When oxygen vacancy with incorporated hydrogen near the interface between amorphous HfO2 and the amorphous In2O3 beneath it (2.0 Å into the amorphous HfO2 from interface 1) is calculated with DFT-r2SCAN (remark: one site in one model; includes a wider rearrangement of the stack; a lower structure may be missing; the passivant doesn't stay bonded at the defect; not checked against measurements), the passivation reaction energy at the midgap Fermi level of amorphous In2O3, chemical potential set by H2 molecules (negative if exothermic) is -1.87 eV.
We ran HISS on a complex of one oxygen vacancy and 2 hydrogen atoms near the interface of amorphous Al2O3 with the β-Ga2O3(-201) substrate (3.3 Å into the β-Ga2O3 from interface 1) (remark: one site in one model; includes a wider rearrangement of the stack; its depth differs with its charge; not checked against measurements) and found that its passivation reaction energy (negative if exothermic) exchanging atoms with H2 molecules (Fermi level at mid-gap of β-Ga2O3) is -1.49 eV.
We ran HISS on near-interfacial V_O defect with one H atom added, a-SiO2 on a-InGaZnO4, model #2 (0.5 Å into the amorphous InGaZnO4 from interface 2) (remark: one site in one model; the defect moves or rebonds away from this site; a lower structure may be missing; the passivant doesn't stay bonded at the defect; includes a wider rearrangement of the stack; not checked against measurements) and found that its passivation reaction energy at the midgap Fermi level of amorphous InGaZnO4, chemical potential set by H2 molecules (negative if exothermic) is -1.24 eV.
When an H-decorated N dangling bond with two Si neighbours near the interface of Si3N4 on the polar surfaces of GaN (3.3 Å into the amorphous Si3N4 from interface 1, the Ga face, (0001), of GaN against Si3N4) is calculated with HISS (remark: one site in one model; the defect moves or rebonds away from this site; a lower structure may be missing; not checked against measurements), the defect passivation energy with a reservoir of H2 molecules and a mid-gap Fermi level in GaN (negative for an exothermic reaction) is -1.62 eV.
When defect complex of N_O and H near the interface of amorphous HfO2 on amorphous InGaZn4O7 (6.7 Å into the amorphous InGaZn4O7 from interface 1) is calculated with DFT-HSE06 (remark: one site in one model; includes a wider rearrangement of the stack; an unsure charge correction; its depth differs with its charge; the passivant doesn't stay bonded at the defect; not checked against measurements), the passivation reaction energy at the midgap Fermi level of amorphous InGaZn4O7, chemical potential set by H2 molecules (negative if exothermic) is -2.07 eV.
We ran HISS on O on C's site with added H near the interface of nitrided SiO2 on the polar faces of 4H-SiC (0.9 Å into the 4H-SiC from interface 1, the Si face, (0001), of 4H-SiC against nitrided SiO2) (remark: one site in one model; not checked against measurements) and found that its defect passivation energy (products minus reactants) for a molecular H2 reservoir, with EF midway between the VBM and CBM of 4H-SiC is -0.19 eV.
We ran HISS on a regular As-As bond with added H near the interface of Al2O3 on As-terminated In0.5Ga0.5As(001) (1.2 Å into the In0.5Ga0.5As from interface 2, the lower As-terminated (001) face of In0.5Ga0.5As against Al2O3) (remark: one site in one model; a lower state of another sort isn't counted; the passivant doesn't stay bonded at the defect; not checked against measurements) and found that its defect passivation energy with a reservoir of H2 molecules and a mid-gap Fermi level in In0.5Ga0.5As (negative for an exothermic reaction) is -0.52 eV.
We ran HISS on an O dangling bond (backed by one Al and one H) with added H near the interface of amorphous Al2O3 on monolayer WSe2 (1.9 Å into the amorphous Al2O3 from interface 2) (remark: one site in one model; includes a wider rearrangement of the stack; a lower structure may be missing; not checked against measurements) and found that its passivation reaction energy (negative = exothermic) with H2 molecules as the reservoir, EF at mid-gap of monolayer WSe2 is -0.73 eV.
We ran DFT-HSE06 on defect complex of W_Zn and H near the interface of amorphous Al2O3 on amorphous InGaZn4O7 (2.7 Å into the amorphous InGaZn4O7 from interface 1) (remark: one site in one model; includes a wider rearrangement of the stack; an unsure charge correction; not checked against measurements) and found that its passivation reaction energy at the midgap Fermi level of amorphous InGaZn4O7, chemical potential set by H2 molecules (negative if exothermic) is -1.56 eV.
When a V_N+H defect near the interface of a pseudomorphic Al0.25Ga0.75N film on GaN(0001) (1.0 Å into the Al0.25Ga0.75N from interface 1, the Ga face, (0001), of GaN against Al0.25Ga0.75N) is calculated with DFT-r2SCAN (remark: one site in one model; the passivant doesn't stay bonded at the defect; not checked against measurements), the defect passivation energy with a reservoir of H2 molecules and a mid-gap Fermi level in GaN (negative for an exothermic reaction) is 0.26 eV.
We ran HISS on the V_P-H complex near the interface of Al2O3 on In-terminated InP(001) (2.0 Å into the InP from interface 1, the upper cation-terminated (001) face of InP against Al2O3) (remark: one site in one model; includes a wider rearrangement of the stack; the passivant doesn't stay bonded at the defect; its depth differs with its charge; not checked against measurements) and found that its defect passivation energy with a reservoir of H2 molecules and a mid-gap Fermi level in InP (negative for an exothermic reaction) is 0.28 eV.
When phosphorus substituting for silicon with added hydrogen close to the interface between HfO2 and Si(001) (0.4 Å into the Si from interface 1, the upper (001) face of Si against HfO2) is calculated with DFT-r2SCAN (remark: one site in one model; includes a wider rearrangement of the stack; not checked against measurements), the passivation energy relative to H2 molecules (negative if exothermic) with the Fermi level at Si midgap is 0.11 eV.
We ran HISS on a Si vacancy with added 2 H near the interface of Si4O5N2 on Si(001) (3.4 Å into the Si from interface 1) (remark: one site in one model; a nearby site is lower; a lower state of another sort isn't counted; a broken-symmetry spin state; not checked against measurements) and found that its passivation energy relative to H2 molecules (negative if exothermic) with the Fermi level at Si midgap is -2.13 eV.
When P_Si–H near the SiO2-on-Si(001) interface, model 3 (3.4 Å into the Si from interface 1) is calculated with DFT-HSE06 (remark: one site in one model; not checked against measurements), the passivation energy relative to H2 molecules (negative if exothermic) with the Fermi level at Si midgap is 0.59 eV.
We ran HISS on Pt on Si's site with added H near the interface of SiO2 on Si0.75Ge0.25(001) strained to Si (3.4 Å into the Si0.75Ge0.25 from interface 1) (remark: one site in one model; not checked against measurements) and found that its defect passivation energy with a reservoir of H2 molecules and a mid-gap Fermi level in Si0.75Ge0.25 (negative for an exothermic reaction) is -0.25 eV.
When a near-interface O dangling-bond defect (O bonded to two Hf) with additional H in a-HfO2/monolayer MoS2 (1.5 Å into the amorphous HfO2 from interface 2) is calculated with HISS (remark: one site in one model; a lower structure may be missing; not checked against measurements), the passivation reaction energy (negative = exothermic) with H2 molecules as the reservoir, EF at mid-gap of monolayer MoS2 is -2.43 eV.
When an O vacancy with added H near the interface of SiO2 on Si0.5Ge0.5(001) strained to Si (0.3 Å into the Si0.5Ge0.5 from interface 1) is calculated with DFT-r2SCAN (remark: one site in one model; not checked against measurements), the defect passivation energy with a reservoir of H2 molecules and a mid-gap Fermi level in Si0.5Ge0.5 (negative for an exothermic reaction) is 0.47 eV.
We ran DFT-r2SCAN on an O vacancy with 2 H atoms added near the interface between SiO2 and the polar faces of GaN (2.5 Å into the amorphous SiO2 from interface 1, the Ga face, (0001), of GaN against SiO2) (remark: one site in one model; the defect moves or rebonds away from this site; not checked against measurements) and found that its defect passivation energy with a reservoir of H2 molecules and a mid-gap Fermi level in GaN (negative for an exothermic reaction) is -0.94 eV.
We ran HISS on B on Si's site with added H near the interface of pseudomorphic Si0.75Ge0.25 on Si(001) (7.5 Å into the Si from interface 1) (remark: one site in one model; not checked against measurements) and found that its defect passivation energy with a reservoir of H2 molecules and a mid-gap Fermi level in Si0.75Ge0.25 (negative for an exothermic reaction) is 0.57 eV.
When Si on Ga's site with added H near the interface of Al2SiO5 on GaN(0001) (3.5 Å into the GaN from interface 1, the Ga face, (0001), of GaN against Al2SiO5) is calculated with HISS (remark: one site in one model; the passivant doesn't stay bonded at the defect; not checked against measurements), the defect passivation energy with a reservoir of H2 molecules and a mid-gap Fermi level in GaN (negative for an exothermic reaction) is 1.14 eV.